DFT results

- LaY3Te4 (Cmmm): r2SCAN+rVV10 ρ × λ (worst axis) 14.0 ×10⁻¹⁶ Ω m²
- Ag2AuSb (I4/mmm): DFT-r2SCAN ρ × λ (worst axis) 12.0 ×10⁻¹⁶ Ω m²
- Hf3Al4C6 (R-3m): DFT-r2SCAN ρ × λ (worst axis) 296 ×10⁻¹⁶ Ω m²
- Li3PaPu2Te6 (C2/m): r2SCAN+rVV10 ρ × λ (worst axis) 227 ×10⁻¹⁶ Ω m², current spin polarization 100 %
- MnNi4Al3 (R-3m): DFT-r2SCAN ρ × λ (worst axis) 12.6 ×10⁻¹⁶ Ω m²
- ScRu2Si (Cmcm): DFT-r2SCAN ρ × λ (worst axis) 32.4 ×10⁻¹⁶ Ω m²
- Ca2PdCu3P4 (P-4m2): DFT-r2SCAN ρ × λ (worst axis) 24.1 ×10⁻¹⁶ Ω m²
- MgTiZn3 (P-1): DFT-r2SCAN ρ × λ (worst axis) 30.6 ×10⁻¹⁶ Ω m²
- PrMg2Cu9 (P6_3/mmc): DFT-r2SCAN ρ × λ (worst axis) 21.8 ×10⁻¹⁶ Ω m²
- Sr2Pd3Sn2 (C2/m): DFT-r2SCAN ρ × λ (worst axis) 210 ×10⁻¹⁶ Ω m²
- Sc4MoAl3 (I4/mmm): DFT-r2SCAN ρ × λ (worst axis) 27.1 ×10⁻¹⁶ Ω m²
- TaW2MoB4 (Pmm2): DFT-r2SCAN ρ × λ (worst axis) 11.9 ×10⁻¹⁶ Ω m²
- PuAu2Zn3 (P6/mmm): DFT-r2SCAN ρ × λ (worst axis) 15.4 ×10⁻¹⁶ Ω m², current spin polarization -61 %
- Mg14AlSb (P-6m2): DFT-r2SCAN ρ × λ (worst axis) 19.2 ×10⁻¹⁶ Ω m²
- Nb5Pt3O (P6_3/mcm): DFT-r2SCAN ρ × λ (worst axis) 28.2 ×10⁻¹⁶ Ω m²
- Mg9AgIn2 (P4/mmm): DFT-r2SCAN ρ × λ (worst axis) 13.0 ×10⁻¹⁶ Ω m²
- LaNiGeSi (Cmcm): DFT-r2SCAN ρ × λ (worst axis) 23.4 ×10⁻¹⁶ Ω m²
- TmPt2Si (Pnma): DFT-r2SCAN ρ × λ (worst axis) 35.9 ×10⁻¹⁶ Ω m²
- Gd3Pt5 (P-62m): DFT-r2SCAN ρ × λ (worst axis) 33.4 ×10⁻¹⁶ Ω m²
- BaCu6Al12 (R-3m): DFT-r2SCAN ρ × λ (worst axis) 26.4 ×10⁻¹⁶ Ω m²
- Y2Pd14B5 (I4_1/amd): DFT-r2SCAN ρ × λ (worst axis) 49.9 ×10⁻¹⁶ Ω m²
- LaIrIn4 (Pmma): DFT-r2SCAN ρ × λ (worst axis) 68.7 ×10⁻¹⁶ Ω m²
- Pd6SnBi2 (I4mm): DFT-r2SCAN ρ × λ (worst axis) 34.9 ×10⁻¹⁶ Ω m²
- MnAuSn2 (P-3m1): DFT-r2SCAN ρ × λ (worst axis) 22.0 ×10⁻¹⁶ Ω m²